{"compound": "C11H10Cl2N2O9", "space_group": "P2_12_12", "method": "r2SCAN+rVV10", "electron effective mass me* along the a direction [m0]": 2.8, "me* along c [m0]": 3.5}
{"compound": "Pd6Cu5Ga", "space_group": "Cmmm", "method": "r2SCAN", "imaginary dielectric function ε2 (interband only) at 0.5 eV": 29, "imaginary dielectric function ε2 (interband only) at 0.75 eV": 22, "imaginary dielectric function ε2 (interband only) at 1 eV": 33, "imaginary dielectric function ε2 (interband only) at 1.25 eV": 33, "imaginary dielectric function ε2 (interband only) at 1.5 eV": 30, "imaginary dielectric function ε2 (interband only) at 2 eV": 18}
{"compound": "Zr(NH2)2F2", "space_group": "C2/m", "method": "r2SCAN+rVV10", "calculated energy band gap [eV]": 3.2}
{"compound": "NbV4W", "space_group": "F-43m", "method": "r2SCAN", "mean net atomic charge of Nb from Bader analysis [e]": 0.70, "mean net atomic charge of V from Bader analysis [e]": 0.08, "mean net atomic charge of W from Bader analysis [e]": -1.01}
{"compound": "MnPd2Cu", "space_group": "Fm-3m", "method": "r2SCAN", "reflectance at 450 nm [%]": 47, "reflectance at 550 nm [%]": 55, "reflectance at 633 nm [%]": 62, "reflectance at 650 nm [%]": 63}
{"compound": "Ti2W3Si4", "space_group": "P2_1/c", "method": "r2SCAN", "bare intraband plasma frequency ħω_p [eV]": 3.32, "minimum principal-axis bare plasma energy ħω_p,min [eV]": 3.15, "lowest plasmon energy [eV]": 21.13, "plasmonic figure of merit −ε′/ε″ at 633 nm": 0.14, "solar absorptance of an opaque sample [%]": 40, "visible transmittance T_vis at a film thickness of 10 nm [%]": 31}
{"compound": "Ca2(O2)Br2", "space_group": "C2/m", "method": "r2SCAN+rVV10", "hole effective mass mh* at 2° from the (100) normal [m0]": 0.97, "effective hole mass parallel to b [m0]": 2.9, "valence-band hole effective mass at an angle of 2° to c [m0]": 4.7}
{"compound": "SrYAuTe3", "space_group": "Pnma", "method": "r2SCAN+rVV10", "nearest-neighbour bond length d(Au–Te) [angstrom]": 2.69, "nearest-neighbour bond length d(Y–Te) [angstrom]": 3.10, "nearest-neighbour bond length d(Sr–Te) [angstrom]": 3.37}
{"compound": "MnCr2VO8", "space_group": "Cmmm", "method": "r2SCAN+U", "plasma energy [eV]": 1.77, "square root of the mean-square Fermi velocity [×10⁵ m/s]": 2.55, "figure of merit ρ0λ [×10⁻¹⁶ Ω m²]": 41.7, "minimum plasma frequency [eV]": 1.46, "plasma frequency along the direction where it is highest [eV]": 1.98, "best-axis ρλ [×10⁻¹⁶ Ω m²]": 35.4}
{"compound": "CaCu2As2", "space_group": "I4/mmm", "method": "r2SCAN", "mean Ca Bader volume [Å3]": 13.9, "mean Cu Bader volume [Å3]": 14.0, "mean As Bader volume [Å3]": 23.6}
{"compound": "double perovskite Sr2YBiO6", "method": "r2SCAN", "principal component of the electric field gradient at the strontium site [×10²¹ V/m²]": -5.11, "Sr quadrupolar asymmetry parameter ηQ": 0.07, "Sr quadrupolar coupling constant CQ (absolute value) [MHz]": 37.7, "highest NQR transition frequency for Sr [MHz]": 6.27, "principal component of the electric field gradient at the yttrium site [×10²¹ V/m²]": 1.33, "Y quadrupolar asymmetry parameter ηQ": 0.57}
{"compound": "GaSbF6", "space_group": "C2/m", "method": "r2SCAN", "valence-band separation Ev1 − Ev2 [eV]": 2.66}
{"compound": "C12H10Br4", "space_group": "P-1", "method": "r2SCAN+rVV10", "11 component of the elastic stiffness tensor in Voigt notation [GPa]": 24.9, "12 component of the elastic stiffness tensor in Voigt notation [GPa]": 6.1, "13 component of the elastic stiffness tensor in Voigt notation [GPa]": 4.4, "22 component of the elastic stiffness tensor in Voigt notation [GPa]": 21.7, "23 component of the elastic stiffness tensor in Voigt notation [GPa]": 9.4, "33 component of the elastic stiffness tensor in Voigt notation [GPa]": 19.0}
{"compound": "NiRh2Te4", "space_group": "C2/m", "method": "HSE06", "calculated energy band gap [eV]": 0.0}
{"compound": "ScNi3Al2", "space_group": "P6/mmm", "method": "r2SCAN", "Ni quadrupolar coupling constant CQ (absolute value) [MHz]": 7.11, "highest NQR transition frequency for Ni [MHz]": 3.80, "principal component of the electric field gradient at the aluminum site [×10²¹ V/m²]": -2.69, "Al quadrupolar asymmetry parameter ηQ": 0.00, "Al quadrupolar coupling constant CQ (absolute value) [MHz]": 9.55, "highest NQR transition frequency for Al [MHz]": 2.86}
{"compound": "LaSe2S", "space_group": "Cmcm", "method": "r2SCAN+rVV10", "ε′(633 nm)": -5.7, "imaginary dielectric function ε2(633 nm)": 1.7}
{"compound": "Mg2PdAu2", "space_group": "C2/m", "method": "r2SCAN", "mean net atomic charge of Mg from Bader analysis [e]": 1.61, "mean net atomic charge of Pd from Bader analysis [e]": -0.91, "mean net atomic charge of Au from Bader analysis [e]": -1.15}
{"compound": "LaAgAl", "space_group": "P-62m", "method": "r2SCAN", "small-sphere absorption in water over the 400–700 nm range [μm²/μm³]": 17, "small-sphere absorption in water over the 700–1350 nm range [μm²/μm³]": 4.7}
{"compound": "LaNb2Al4", "space_group": "I4/mmm", "method": "r2SCAN", "shortest Al–Al distance [angstrom]": 2.71, "shortest Nb–Nb distance [angstrom]": 2.73, "nearest-neighbour bond length d(La–Al) [angstrom]": 3.07}
{"compound": "Zr3PdAu2Al3", "space_group": "P-62m", "method": "r2SCAN", "ρλ figure of merit along the worst transport axis [×10⁻¹⁶ Ω m²]": 40.6}
{"compound": "CsTlZnF4", "space_group": "P2_1/m", "method": "r2SCAN shifted to the HSE06 gap", "direct absorption onset at α = 1 μm⁻¹ [eV]": 4.75, "calculated E_onset − Eg [eV]": 0.07, "direct absorption onset at α = 10 μm⁻¹ [eV]": 4.95, "absorption coefficient at 589 nm from direct transitions [per μm]": 0.00, "photovoltaic efficiency limit of a 0.5 μm film from direct optical transitions [%]": 0.0}
{"compound": "Ba8Zn", "space_group": "Fmmm", "method": "r2SCAN", "barium 5p occupation number per atom": 6.0, "normalized first moment of the occupied Ba 5p projected density of states about EF [eV]": -14.77, "zinc 3d occupation number per atom": 10, "normalized first moment of the occupied Zn 3d projected density of states about EF [eV]": -7.12}
{"compound": "CsNaSiH6", "space_group": "P312", "method": "r2SCAN", "valence-band separation Ev1 − Ev2 [eV]": 0.11}
{"compound": "LaScS3", "space_group": "Pnma", "method": "r2SCAN", "mean net atomic charge of La from Bader analysis [e]": 1.94, "mean net atomic charge of Sc from Bader analysis [e]": 1.86, "mean net atomic charge of S from Bader analysis [e]": -1.27}
{"compound": "HfTiCoIr", "space_group": "F-43m", "method": "r2SCAN", "hafnium 5d occupation number per atom": 3.2, "normalized first moment of the occupied Hf 5d projected density of states about EF [eV]": -3.28, "titanium 3d occupation number per atom": 2.8, "normalized first moment of the occupied Ti 3d projected density of states about EF [eV]": -2.51, "cobalt 3d occupation number per atom": 7.8, "normalized first moment of the occupied Co 3d projected density of states about EF [eV]": -2.66}
{"compound": "Ba2MgBi3", "space_group": "Pnma", "method": "r2SCAN+rVV10", "DOS at EF [per eV per atom]": 0.34}
{"compound": "Tl2Cu(SO4)2·6H2O", "space_group": "P21/c", "method": "r2SCAN", "E_f [eV atom⁻¹]": -1.2}
{"compound": "Y2HgI6", "space_group": "P-31m", "method": "r2SCAN+rVV10", "ΔE_hull [meV per atom]": 86, "atomisation energy per atom [eV atom⁻¹]": 3.37, "theoretical density [g/cc]": 4.41, "formation energy per atom including spin-orbit coupling [eV atom⁻¹]": -1.331}
{"compound": "C20H36N2O4", "space_group": "P-1", "method": "r2SCAN+rVV10", "electron effective mass m* [m0]": 8.10}
{"compound": "La2Rh7", "space_group": "R-3m", "method": "r2SCAN", "mean La Bader volume [Å3]": 19.8, "mean Rh Bader volume [Å3]": 17.3}
{"compound": "Y4PtSe2S", "space_group": "P2/m", "method": "HSE06", "calculated E_gap with SO coupling [eV]": 0.00}
{"compound": "Mn2RhIr9", "space_group": "P4/mmm", "method": "r2SCAN", "DOS at EF [per eV per atom]": 0.88}